[HISS] H interstitial in 1:1:2 (In:Ga:Zn) amorphous In-Ga-Zn oxide, N = 162 atoms, sample 6, E_F − E_CBM = 0, with respect to ½H2 (remark: a learned potential made the glass; the activation energy is too high, to judge by measurements): lowest formation energy plus long-range migration barrier (charge +1) = 0.59 eV
[HSE06 (relaxed in HSE06)] interstitial H in amorphous In-Ga-O with an In/Ga atomic ratio of 1/5, averaged over samples, E_F at the CBM, relative to ½H2 (remark: a learned potential made the glass; the activation energy is too high, to judge by measurements): lowest formation energy plus long-range migration barrier (charge +1) = 0.88 eV
[HSE06 (relaxed in HSE06)] an O vacancy in amorphous In-Ga-Zn oxide (In:Ga:Zn = 3:2:1), 174-atom sample no. 5, Fermi level at the conduction band minimum, against ½O2 (remark: a learned potential made the glass; not checked against measurements): lowest formation energy plus long-range migration barrier (charge +2) = 3.51 eV
[HSE06] oxygen vacancy (V_O) in amorphous indium gallium zinc oxide with In:Ga:Zn = 5:1:3, averaged over samples, E_F at the CBM, relative to ½O2 (remark: a learned potential made the glass; not checked against measurements): lowest formation energy plus long-range migration barrier (charge +2) = 2.84 eV
[HISS] H interstitial in 2:3:1 (In:Ga:Zn) amorphous In-Ga-Zn oxide, N = 174 atoms, sample 5, E_F − E_CBM = 0, with respect to ½H2 (remark: a learned potential made the glass; the activation energy is too high, to judge by measurements; the highest saddle's energy is only estimated): lowest formation energy plus long-range migration barrier (charge +1) = 0.84 eV
[HSE06] H interstitial in 3:1:2 (In:Ga:Zn) amorphous In-Ga-Zn oxide, averaged over samples, E_F at the CBM, relative to ½H2 (remark: a learned potential made the glass; the activation energy is too high, to judge by measurements): lowest formation energy plus long-range migration barrier (charge +1) = -0.01 eV
[DD-PBE0] oxygen vacancy in amorphous In–Zn–O (In:Zn = 1:1), N = 162 atoms, sample 7, E_F − E_CBM = 0, with respect to ½O2 (remark: a learned potential made the glass; not checked against measurements; corrected for the glass's own relaxation): lowest formation energy plus long-range migration barrier (charge +2) = 3.39 eV
[HSE06] interstitial H in amorphous In-Ga-O with an In/Ga atomic ratio of 3/1, averaged over samples, E_F at the CBM, relative to ½H2 (remark: a learned potential made the glass; the activation energy is too high, to judge by measurements): lowest formation energy plus long-range migration barrier (charge +1) = -0.04 eV
[DD-PBE0] H interstitial in 2:2:1 (In:Ga:Zn) amorphous In-Ga-Zn oxide, N = 168 atoms, sample 3, E_F − E_CBM = 0, with respect to ½H2 (remark: a learned potential made the glass; the activation energy is too high, to judge by measurements): lowest formation energy plus long-range migration barrier (charge +1) = 0.73 eV
[DD-PBE0] vacant O site in amorphous InGaZnO4 (3 K/ps quench), N = 168 atoms, sample 1, E_F − E_CBM = 0, with respect to ½O2 (remark: a learned potential made the glass; not checked against measurements; the highest saddle's energy is only estimated): lowest formation energy plus long-range migration barrier (charge +2) = 4.55 eV
[HISS] oxygen vacancy in amorphous In–Zn–O (In:Zn = 2:1), N = 168 atoms, sample 8, E_F − E_CBM = 0, with respect to ½O2 (remark: a learned potential made the glass; not checked against measurements; the highest saddle's energy is only estimated; corrected for the glass's own relaxation): lowest formation energy plus long-range migration barrier (charge +2) = 3.70 eV
[r²SCAN] H interstitial in 3:1:1 (In:Ga:Zn) amorphous In-Ga-Zn oxide, N = 168 atoms, sample 4, E_F − E_CBM = 0, with respect to ½H2 (remark: a learned potential made the glass; the activation energy is too high, to judge by measurements): lowest formation energy plus long-range migration barrier (charge +1) = -0.24 eV
[DD-PBE0] interstitial H in amorphous Ga-Zn-O with an Ga/Zn atomic ratio of 1/2, averaged over samples, E_F at the CBM, relative to ½H2 (remark: a learned potential made the glass; the activation energy is too high, to judge by measurements): lowest formation energy plus long-range migration barrier (charge +1) = 1.22 eV
[r²SCAN] interstitial H in amorphous In-Ga-Zn oxide (In:Ga:Zn = 2:1:1), 171-atom sample no. 6, Fermi level at the conduction band minimum, against ½H2 (remark: a learned potential made the glass; the activation energy is too high, to judge by measurements): lowest formation energy plus long-range migration barrier (charge +1) = -0.03 eV
[r²SCAN] interstitial H in amorphous In-Zn-O with an In/Zn atomic ratio of 1/2, averaged over samples, E_F at the CBM, relative to ½H2 (remark: a learned potential made the glass; the activation energy is too high, to judge by measurements): lowest formation energy plus long-range migration barrier (charge +1) = -0.12 eV
[DD-PBE0] interstitial H in amorphous In-Ga-Zn oxide (In:Ga:Zn = 4:2:3), 168-atom sample no. 4, Fermi level at the conduction band minimum, against ½H2 (remark: a learned potential made the glass; the activation energy is too high, to judge by measurements): lowest formation energy plus long-range migration barrier (charge +1) = 0.61 eV
[HISS] H interstitial in 1:4:1 (In:Ga:Zn) amorphous In-Ga-Zn oxide, N = 174 atoms, sample 7, E_F − E_CBM = 0, with respect to ½H2 (remark: a learned potential made the glass; the activation energy is too high, to judge by measurements): lowest formation energy plus long-range migration barrier (charge +1) = 0.95 eV
[HSE06] interstitial H in amorphous In-Ga oxide (In:Ga = 1:1), 180-atom sample no. 5, Fermi level at the conduction band minimum, against ½H2 (remark: a learned potential made the glass; the activation energy is too high, to judge by measurements): lowest formation energy plus long-range migration barrier (charge +1) = 0.33 eV
[r²SCAN] H interstitial in 2:1:3 (In:Ga:Zn) amorphous In-Ga-Zn oxide, N = 162 atoms, sample 1, E_F − E_CBM = 0, with respect to ½H2 (remark: a learned potential made the glass; the activation energy is too high, to judge by measurements): lowest formation energy plus long-range migration barrier (charge +1) = -0.05 eV
[HSE06] oxygen vacancy (V_O) in amorphous indium gallium zinc oxide with In:Ga:Zn = 10:1:1, averaged over samples, E_F at the CBM, relative to ½O2 (remark: a learned potential made the glass; not checked against measurements): lowest formation energy plus long-range migration barrier (charge +2) = 2.39 eV
[HSE06 (relaxed in HSE06)] interstitial H in amorphous Ga-Zn oxide (Ga:Zn = 5:1), mean over samples, Fermi level at the conduction band minimum, against ½H2 (remark: a learned potential made the glass; the activation energy is too high, to judge by measurements): lowest formation energy plus long-range migration barrier (charge +1) = 1.09 eV
[r²SCAN] oxygen vacancy in amorphous In–Ga–O (In:Ga = 1:2), N = 180 atoms, sample 3, E_F − E_CBM = 0, with respect to ½O2 (remark: a learned potential made the glass; not checked against measurements): lowest formation energy plus long-range migration barrier (charge +2) = 3.37 eV
[r²SCAN] H interstitial in 1:2:1 (In:Ga:Zn) amorphous In-Ga-Zn oxide, N = 171 atoms, sample 3, E_F − E_CBM = 0, with respect to ½H2 (remark: a learned potential made the glass; the activation energy is too high, to judge by measurements): lowest formation energy plus long-range migration barrier (charge +1) = 0.42 eV
[DD-PBE0] oxygen vacancy (V_O) in amorphous indium gallium zinc oxide with In:Ga:Zn = 1:3:2, N = 168 atoms, sample 5, E_F − E_CBM = 0, with respect to ½O2 (remark: a learned potential made the glass; not checked against measurements): lowest formation energy plus long-range migration barrier (charge +2) = 5.51 eV
[r²SCAN] interstitial H in amorphous Ga-Zn-O with an Ga/Zn atomic ratio of 1/1, averaged over samples, E_F at the CBM, relative to ½H2 (remark: a learned potential made the glass; the activation energy is too high, to judge by measurements): lowest formation energy plus long-range migration barrier (charge +1) = 0.59 eV
[HSE06 (relaxed in HSE06)] H interstitial in 2:1:2 (In:Ga:Zn) amorphous In-Ga-Zn oxide, N = 161 atoms, sample 2, E_F − E_CBM = 0, with respect to ½H2 (remark: a learned potential made the glass; the activation energy is too high, to judge by measurements): lowest formation energy plus long-range migration barrier (charge +1) = 0.20 eV
[DD-PBE0] oxygen vacancy in amorphous Ga–Zn–O (Ga:Zn = 1:5), N = 150 atoms, sample 4, E_F − E_CBM = 0, with respect to ½O2 (remark: a learned potential made the glass; not checked against measurements): lowest formation energy plus long-range migration barrier (charge +2) = 5.60 eV
[HSE06 (relaxed in HSE06)] oxygen vacancy in amorphous In–Zn–O (In:Zn = 5:1), N = 174 atoms, sample 7, E_F − E_CBM = 0, with respect to ½O2 (remark: a learned potential made the glass; not checked against measurements; the highest saddle's energy is only estimated; corrected for the glass's own relaxation): lowest formation energy plus long-range migration barrier (charge +2) = 1.76 eV
[r²SCAN] oxygen vacancy (V_O) in amorphous indium gallium zinc oxide with In:Ga:Zn = 1:3:6, N = 154 atoms, sample 3, E_F − E_CBM = 0, with respect to ½O2 (remark: a learned potential made the glass; not checked against measurements): lowest formation energy plus long-range migration barrier (charge +2) = 4.28 eV
[HISS] hydrogen interstitial (H_i) in amorphous Ga2O3, N = 180 atoms, sample 5, E_F − E_CBM = 0, with respect to ½H2 (remark: a learned potential made the glass; the activation energy is too high, to judge by measurements): lowest formation energy plus long-range migration barrier (charge +1) = 1.70 eV
[r²SCAN] H interstitial in 1:1:4 (In:Ga:Zn) amorphous In-Ga-Zn oxide, N = 156 atoms, sample 2, E_F − E_CBM = 0, with respect to ½H2 (remark: a learned potential made the glass; the activation energy is too high, to judge by measurements): lowest formation energy plus long-range migration barrier (charge +1) = -0.06 eV
[DD-PBE0] interstitial H in amorphous In-Zn-O with an In/Zn atomic ratio of 1/5, averaged over samples, E_F at the CBM, relative to ½H2 (remark: a learned potential made the glass; the activation energy is too high, to judge by measurements): lowest formation energy plus long-range migration barrier (charge +1) = 0.39 eV